Simulation summary

Calculations on an atomically thin sheet of β-ZrNBr (2 layers) with PBE+D3(BJ) yield an electron affinity (EA) of 4.61 eV.

Calculations on a sheet of WMo2S6 [Cm] (1 layer) with PBE+D3(BJ) yield an electron affinity (EA) of 4.01 eV.

With DFT (PBE), we obtain for the (11-20) surface of Zn5S3Se2 [R3m] (5.8 Å film) an electron affinity (EA) of 3.29 eV.

Calculations on a sheet of HfTiS6 [Pm] (2 layers) with r²SCAN+rVV10 (remark: doubtful) yield an electron affinity (EA) of 5.56 eV.

Calculations on a (10-10)-oriented Al6As5P surface [P31m] (12.0 Å film) with SCAN yield an electron affinity (EA) of 3.80 eV.

Calculations on an atomically thin sheet of NaLiNb2Br12 [Pc] (2 layers) with PBE+D3(BJ) (remark: doubtful) yield an electron affinity (EA) of 5.20 eV.

With PBEsol+U, we obtain for the (110) surface of rutile TiO2 [P42/mnm] (6.5 Å film) an electron affinity (EA) of 4.73 eV. In the lab, TiO2 (rutile, P42/mnm) shows an electron affinity of 3.9 eV (approximate).

Calculations on a (110)-oriented NaI surface [Fm-3m] (4.5 Å film) with DFT (PBEsol) yield an electron affinity (EA) of 2.30 eV. In the lab, NaI (Fm-3m) shows an electron affinity of 1.5 eV.

Calculations on a (010)-oriented Li2PdO2 surface [Immm] (7.6 Å film) with r2SCAN meta-GGA yield an electron affinity (EA) of 2.88 eV.

With r²SCAN+rVV10, we obtain for an atomically thin sheet of WSSe [R3m] (3 layers) (remark: doubtful) an electron affinity (EA) of 5.13 eV.

Calculations on an atomically thin sheet of 3R-MoSe2 (2 layers) with PBE+D3(BJ) (remark: doubtful) yield an electron affinity (EA) of 3.96 eV.

Calculations on an atomically thin sheet of BiSbSe2Te with HSE06 hybrid DFT yield an electron affinity (EA) of 4.76 eV.

Calculations on a (11-20) thin film of Ga3Al2Sb5 (about 9 Å thick ({110} on the underlying cubic axes), with P for the outermost Sb) with DFT (PBE) yield an electron affinity (EA) of 4.47 eV.

Calculations on a (001)-oriented InGaAlN3 surface [P21] (14.6 Å film) with DFT-LDA yield an electron affinity (EA) of 4.65 eV.

Calculations on a (100)-oriented GeSiO4 surface [Pmn21] (8.4 Å film) with PBE+D3(BJ) yield an electron affinity (EA) of 5.95 eV.

Calculations on the (100) surface of NbPO5 [P4/nmm] (16.1 Å film) with PBE0@PBE yield an electron affinity (EA) of 4.13 eV.

With DFT (PBEsol), we obtain for a (110)-oriented chalcopyrite CdSnAs2 surface [I-42d] (4.3 Å film) an electron affinity (EA) of 4.23 eV. When CdSnAs2 (I-42d) is measured, the electron affinity is 4.9 eV.

With HSE06 hybrid DFT, we obtain for a (110)-oriented zincblende SiGe surface [F-43m] (6.0 Å film, hydrogen-capped) an electron affinity (EA) of 2.89 eV.

With HSEsol, we obtain for Al replacing Sn in a sheet of ZnSnBr6 (1 in 4) an electron affinity (EA) of 7.61 eV.

With optB88-vdW, we obtain for an atomically thin sheet of PbSnI6 [R3] (2 layers) an electron affinity (EA) of 5.62 eV.

Calculations on a (110) thin film of InSb (about 9 Å thick) with DFT (PBEsol) yield an electron affinity (EA) of 3.93 eV.

With DFT (PBEsol), we obtain for a (001)-oriented CdBiS2Cl surface [Pnma] (18.8 Å film) an electron affinity (EA) of 4.10 eV.

With WC, we obtain for a (001)-oriented AgTcO4 surface [I41/a] (11.1 Å film) an electron affinity (EA) of 5.69 eV.

With DFT (PBEsol), we obtain for an atomically thin sheet of In2TeS an electron affinity (EA) of 3.80 eV.

With RPBE, we obtain for a (111)-oriented antifluorite Mg2Si surface (11.0 Å film) an electron affinity (EA) of 2.64 eV.

Calculations on the (100) surface of orthorhombic MgSiN2 [Pna21] (7.9 Å film) with DFT (PBE) yield an electron affinity (EA) of 2.36 eV.

Calculations on the (100) surface of HfSnO4 [Cmmm] (10.2 Å film) with HSE06@PBE yield an electron affinity (EA) of 5.64 eV.

Calculations on a (010)-oriented Mg2ZnO3 surface [Immm] (8.6 Å film) with WC yield an electron affinity (EA) of 2.44 eV.

With PBE0@PBE, we obtain for a (11-20)-oriented LiGaS2 surface [P3m1] (3.8 Å film) an electron affinity (EA) of 2.66 eV.

Calculations on an atomically thin sheet of InGa3Se4 [Cm] (2 layers) with RPBE+D3 (remark: doubtful) yield an electron affinity (EA) of 3.99 eV.

Calculations on a (11-20)-oriented Mg4SSe3 surface [P-6m2] (4.5 Å film) with HSE06@PBE yield an electron affinity (EA) of 2.99 eV.

With r²SCAN+D4, we obtain for the (110) surface of BaMg2N2 [P2/m] (5.4 Å film) an electron affinity (EA) of 2.17 eV.